r²SCAN gives the (100) surface plane of LiBGeO₄ [I-4] (slab thickness = 4.5 Å) a CBM depth below vacuum of 4.64 eV. PBEsol+D3(BJ) predicts that a two-dimensional (2D) nanosheet of ordered SnS₁.₅Se₀.₅ [Pmc2₁] (number of layers: 2) (remark: doubtful) has a CBM depth below vacuum of 5.18 eV. GGA-PBE predicts that Bᵢ⁰ in tricobalt tetroxide (Co₃O₄) [Fd-3m] (28 atoms/cell) has a maximum displacement of a host atom from its unrelaxed position of 0.840 Å. GGA-PBEsol predicts that ordered Sn₀.₁₂₅Ge₀.₂₅Si₀.₆₂₅ [Cm] has an E_f of 0.07 eV atom⁻¹. r²SCAN predicts that the (110) surface plane of half-Heusler LuNiSb (slab thickness = 10.9 Å) has a work function of 3.71 eV. GGA-PBE gives MgPbCSe [R3m] a density of states within about 0.2 eV of the Fermi energy of 0.243 states/eV per atom and a mean magnitude of the group velocity on the Fermi surface of 2.626 10⁵ m/s. PET-MAD-S 1.6+D3(BJ) (machine-learned potential) predicts that Ga₂AlAsSb₂ [Imm2] has a lowest ω_opt(Γ) (< 0 if imaginary) of 60.03 cm^-1. GGA-PBEsol predicts that the (001) surface of rutile ZnF2 [P42/mnm] (7.8 Å film) has an ionization potential of 7.49 eV. PBE+D3(BJ) gives the (100) surface plane of ordered Mg₀.₅Zn₀.₅O [Pmn2₁] (slab thickness = 9.9 Å) a CBM depth below vacuum of 3.45 eV. GGA-PBEsol predicts that In substituting for Sn (site 8 of 10) in Sn5Ge [P1] (1 in 20) has a substitution energy of 0.30 eV. GGA-PBEsol gives the (0001) surface plane of LiFe₆Ge₄ [R-3m] (slab thickness = 12.8 Å) a density of states within about 0.2 eV of the Fermi energy of 0.800 states/eV per atom and a largest on-site spin moment of 2.016 μ_B. SevenNet-0 (machine-learned potential) predicts that LiAgCO₃ [P2₁] has an E_f of -1.34 eV atom⁻¹. SevenNet-0 (machine-learned potential) predicts that Al_Ru⁰ in RuCuAl₄ [R-3m] (supercell size: 24 atoms, reference: pure elements) has a ΔEf of 1.03 eV. HSE predicts that a two-dimensional (2D) nanosheet of magnesium iodide (MgI₂) has an ionization potential of 7.16 eV. GGA-PBE gives the (110) surface plane of AlCu [P4/mmm] (slab thickness = 3.9 Å) a density of states within about 0.2 eV of the Fermi energy of 0.372 states/eV per atom. GGA-PBEsol predicts that the (001) surface plane of cesium triiodide (CsI₃) [Pnma] (slab thickness = 5.2 Å) (remark: doubtful: it includes the strain energy of another functional's geometry) has a surface energy of 0.10 J m-2.